| Compound | System | Theory | Remark | Result |
|---|---|---|---|---|
| nitrogen on the oxygen site near the Al$_{2}$O$_{3}$/Al$_{0.25}$Ga$_{0.75}$N(0001) interface | 1.0 Å into the amorphous Al2O3 from interface 1, the Ga face, (0001), of Al0.25Ga0.75N against Al2O3, at a site bonded to 2 Al + 1 Ga, Fermi level at the VBM of Al0.25Ga0.75N, against N2 molecules and O2 molecules | r2SCAN meta-GGA | one site in one model; not converged with the cell's size; not checked against measurements | formation energy of the +1 charge state 4.58 eV |
| adsorbed CH on CoAl(110) (mixed Al/Co termination, CO precoverage 4.4 nm⁻²) | 0.91 nm² cell | optB88-vdW//rev-vdW-DF2 | the same calculation in rev-vdW-DF2 missed its lab check on clean surfaces | E$_{f}$ (vs. CH$_{4}$(g), H$_{2}$(g)) 1.16 eV; ΔΔE_ads vs. clean surface (positive = weaker binding) 0.23 eV |
| single added water, H₂O or 2OH, in amorphous Ga–Zn–O (Ga:Zn = 5:1 at.) | mean over sites beside voids, Fermi level at the conduction band minimum, against water vapour | HSE06 (relaxed in HSE06) | a learned potential made the glass; not checked against measurements, and a related check on crystals missed; without dispersion | ΔE$_{f}$, charge 0, two hydroxyls -0.29 eV; E$_{form}$, q = 0, whole-molecule configuration -0.28 eV |
| atomic H adsorbed on Al/Rh-terminated RhAl(110) precovered with 3.0 PF3 per nm² | 1.01 nm² cell | optB88-vdW//rev-vdW-DF2 | the same calculation in rev-vdW-DF2 missed its lab check on clean surfaces | formation energy w.r.t. H$_{2}$ gas -0.40 eV; ΔΔE_ads vs. clean surface (positive = weaker binding) 0.03 eV |
| SiH$_{3}$ adsorbed on Si-terminated NiSi$_{2}$(111) precovered with 13.0 Ni per nm² | 1.15 nm² cell | RPBE//rev-vdW-DF2 | the same calculation in rev-vdW-DF2 missed its lab check on clean surfaces | E$_{f}$ (vs. SiH$_{4}$(g), H$_{2}$(g)) -1.30 eV; ΔΔE_ads vs. clean surface (positive = weaker binding) -1.01 eV |
| an O vacancy in amorphous In-Si oxide (In:Si = 14:1) | mean over sites, Fermi level at the conduction band minimum, against ½O2 | HSE06 hybrid DFT | a learned potential made the glass; not checked against measurements | energy required to form the defect in charge state +2 1.93 eV |
| C-site vacancy in the interface region of Al$_{2}$O$_{3}$ on a 4H-SiC(0001) substrate | 5.9 Å into the 4H-SiC from interface 2, the C face, (000-1), of 4H-SiC against Al2O3, at a site bonded to 4 Si, Fermi level at the VBM of 4H-SiC, against graphite | r2SCAN meta-GGA | one site in one model; not checked against measurements | formation energy of the +2 charge state 2.36 eV; formation energy of the +1 charge state 3.51 eV; formation energy of the 0 charge state 4.90 eV; formation energy of the -1 charge state 7.26 eV; formation energy of the -2 charge state 9.65 eV |
| CH$_{2}$ adsorbed on Ru(0001) with an O precoverage of 11.8 nm⁻² | 1.02 nm² cell | optB88-vdW//rev-vdW-DF2 | the same calculation in rev-vdW-DF2 missed its lab check on clean surfaces | E$_{f}$ (vs. CH$_{4}$(g), H$_{2}$(g)) 1.37 eV; ΔΔE_ads vs. clean surface (positive = weaker binding) 0.86 eV |
| atomic O on acac-precovered Rh(211) (1.7 acac/nm²) | 1.78 nm² cell, acac: acetylacetonate | rev-vdW-DF2 | this method missed its lab check on clean surfaces | E$_{f}$ (vs. H$_{2}$O(g), H$_{2}$(g)) 0.08 eV |
| H interstitial near the o-Hf$_{0.5}$Zr$_{0.5}$O$_{2}$(100)/a-Al$_{2}$O$_{3}$ interface | 1.4 Å into the orthorhombic Hf0.5Zr0.5O2 from interface 1, bonded to 1 O + 1 Zr at charge +1, bonded to 2 Hf + 1 Zr at charge -2, Fermi level at the VBM of orthorhombic Hf0.5Zr0.5O2, against H2 molecules | HISS | one site in one model; the H stays a proton, with its electrons on the stack's own atoms; not checked against measurements | formation energy of the 0 charge state 2.55 eV |
| N replacing Si near the interface of SiO$_{2}$ on Si(001) | 1.4 Å into the Si from interface 2, at a site bonded to 4 Si, Fermi level at the VBM of Si, against N2 molecules and Si | HISS | one site in one model; not checked against measurements | formation energy of the +1 charge state 0.53 eV; formation energy of the 0 charge state 0.79 eV; formation energy of the -1 charge state 2.05 eV |
| SiBrCl2 adsorbed on Si-terminated HfSi(210) (axes b < c < a) | - | rev-vdW-DF2 | this method missed its lab check; some starts fell apart, so it may be short-lived | formation energy relative to HCl(g), SiH$_{4}$(g), HBr(g) and H$_{2}$(g) -4.39 eV |
| NH adsorbed on CsCl-type RuSi(110), Ru/Si termination, Si precoverage 14.4 nm⁻² | 0.97 nm² cell | r2SCAN+rVV10//rev-vdW-DF2 | the same calculation in rev-vdW-DF2 missed its lab check on clean surfaces | E$_{f}$ (vs. NH$_{3}$(g), H$_{2}$(g)) -0.74 eV; ΔΔE_ads vs. clean surface (positive = weaker binding) -0.63 eV |
| CH$_{3}$CC adsorbed on Al/Cu-terminated θ-CuAl$_{2}$(101) | - | rev-vdW-DF2 | this method missed its lab check | E$_{f}$ (vs. CH$_{4}$(g), H$_{2}$(g)) 3.88 eV |
| Mo(PF$_{3}$)$_{3}$ adsorbed on the (110) facet of tetragonal-phase MoSi$_{2}$ terminated by molybdenum and silicon | - | RPBE//rev-vdW-DF2 | the same calculation in rev-vdW-DF2 missed its lab check; a ligand is bound by another atom than usual | formation energy relative to Mo(s), HF(g), PH$_{3}$(g) and H$_{2}$(g) -4.45 eV |
| a W vacancy near the interface of amorphous HfO2 on monolayer WS2 | 3.1 Å into the monolayer WS2 from interface 2, at a site bonded to 6 S, Fermi level at the VBM of monolayer WS2, against bcc W | HSE06+D3(BJ) | one site in one model; the carrier is trapped on other atoms nearby; a hybrid's energy for a metal is a doubtful reference; not checked against measurements | formation energy of the -1 charge state 8.34 eV; formation energy of the -2 charge state 9.61 eV; formation energy of the -3 charge state 11.41 eV |
| atomic Si adsorbed on Si-terminated TaSi2(10-12) precovered with 11.8 Si per nm² | 1.53 nm² cell | optB88-vdW//rev-vdW-DF2 | the same calculation in rev-vdW-DF2 missed its lab check on clean surfaces; the surface itself rearranges | E$_{f}$ (vs. SiH$_{4}$(g), H$_{2}$(g)) -0.15 eV; ΔΔE_ads vs. clean surface (positive = weaker binding) 0.11 eV |
| H interstitial defect near the HfO$_{2}$–GaN(0001) interface | 4.6 Å into the amorphous HfO2 from interface 2, the N face, (000-1), of GaN against HfO2, bonded to 1 O at charge +1, bonded to 3 Hf at charge -1, Fermi level at the VBM of GaN, against H2 molecules | HSE06 hybrid DFT | one site in one model; the H stays a proton, with its electrons on the stack's own atoms; not checked against measurements | formation energy of the 0 charge state 1.46 eV |
| Ir(cyclo[CCH2CH2CHCHCH2CH2CH])(MeCp) adsorbed on Ir(100) | - | r2SCAN+rVV10//rev-vdW-DF2 | the same calculation in rev-vdW-DF2 missed its lab check; an adsorbate's ring lies on the surface, and has nearly left its metal | ΔE$_{f}$ (vs. Ir(s), CH$_{4}$(g), H$_{2}$(g)) 11.41 eV |
| CH$_{3}$CCH$_{2}$ on the Ni/Si-terminated NiSi(010) surface (b < a < c setting) | - | optB88-vdW//rev-vdW-DF2 | the same calculation in rev-vdW-DF2 missed its lab check | E$_{f}$ (vs. CH$_{4}$(g), H$_{2}$(g)) 1.88 eV |
| SiH2I adsorbed on Si-terminated MnP-type RhSi(011) (axes b < a < c) precovered with 4.4 PF3 per nm² | 1.58 nm² cell | optB88-vdW//rev-vdW-DF2 | the same calculation in rev-vdW-DF2 missed its lab check on clean surfaces | formation energy w.r.t. SiH$_{4}$(g) + HI(g) + H$_{2}$(g) -0.95 eV; ΔΔE_ads vs. clean surface (positive = weaker binding) 1.28 eV |
| ZrHBr3/D0_23-ZrAl3(110) (Al-terminated) | - | RPBE//rev-vdW-DF2 | the same calculation in rev-vdW-DF2 missed its lab check | ΔE$_{f}$ (vs. Zr(s), HBr(g), H$_{2}$(g)) -5.53 eV |
| CHCHCH on η2-CuAl(001) with mixed Al/Cu termination (cell axes ordered b < c < a) | - | rev-vdW-DF2 | this method missed its lab check | E$_{f}$ (vs. CH$_{4}$(g), H$_{2}$(g)) 3.18 eV |
| H interstitial close to the Ge(001)/SiO$_{2}$ interface | 5.6 Å into the amorphous SiO2 from interface 2, bonded to 1 O at charge +1, bonded to 1 Si at charge -1, Fermi level at the VBM of Ge, against H2 molecules | r2SCAN meta-GGA | one site in one model; its depth differs with its charge; not checked against measurements | formation energy of the +1 charge state 0.70 eV |
| interstitial O atom in the vicinity of the a-HfO$_{2}$/a-InGa$_{3}$Zn$_{2}$O$_{8}$ interface | 1.1 Å into the amorphous InGa3Zn2O8 from interface 1, bonded to 1 Hf + 1 O at charge +2, bonded to 1 Ga + 1 Hf + 1 In at charge -2, Fermi level at the VBM of amorphous InGa3Zn2O8, against O2 molecules | r2SCAN meta-GGA | one site in one model; not checked against measurements | formation energy of the +1 charge state 0.21 eV; formation energy of the 0 charge state 0.84 eV |
| interstitial O near the interface of SiO2 on the polar faces of 4H-SiC (model 3) | 0.3 Å into the 4H-SiC from interface 1, the Si face, (0001), of 4H-SiC against SiO2, bonded to 2 Si at charge 0, bonded to 2 Si at charge -2, Fermi level at the VBM of 4H-SiC, against O2 molecules | HISS | one site in one model; its depth differs with its charge; not checked against measurements | formation energy of the -1 charge state 3.09 eV; formation energy of the -2 charge state 4.87 eV |
| HCOO on the (110) surface of molybdenum precovered with 1.7 (CH$_{3}$)$_{3}$CN species per nm² | 1.75 nm² cell | r2SCAN+rVV10//rev-vdW-DF2 | the same calculation in rev-vdW-DF2 missed its lab check on clean surfaces | formation energy w.r.t. H$_{2}$O(g) + CH$_{4}$(g) + H$_{2}$(g) -0.24 eV |
| Al(N(CH3)3) adsorbed on Al-terminated NiAl(100) | - | optB88-vdW//rev-vdW-DF2 | the same calculation in rev-vdW-DF2 missed its lab check | formation energy relative to Al(s), CH$_{4}$(g), NH$_{3}$(g) and H$_{2}$(g) 0.76 eV |
| oxygen vacancy (V_O) close to the interface between amorphous La$_{2}$O$_{3}$ and amorphous SiO$_{2}$ | 4.1 Å into the amorphous La2O3 from interface 1, at a site bonded to 4 La, Fermi level at the VBM of amorphous La2O3, against O2 molecules | HSE06 hybrid DFT | one site in one model; not checked against measurements | formation energy of the +1 charge state 1.98 eV |
| surface-bound SiFI on silicon-terminated Mo$_{5}$Si$_{3}$(110) | - | rev-vdW-DF2 | this method missed its lab check | formation energy relative to HF(g), SiH$_{4}$(g), HI(g) and H$_{2}$(g) -3.06 eV |
| an O vacancy near the interface of monoclinic ZrO2(001) on amorphous SiO2 | 6.2 Å into the amorphous SiO2 from interface 2, at a site bonded to 2 Si, Fermi level at the VBM of monoclinic ZrO2, against O2 molecules | HISS | one site in one model; not checked against measurements | formation energy of the 0 charge state 6.01 eV |
| HfF$_{2}$ adsorbate on the Hf/N-terminated HfN(100) facet | - | rev-vdW-DF2 | this method missed its lab check | ΔE$_{f}$ (vs. Hf(s), HF(g), H$_{2}$(g)) -4.18 eV |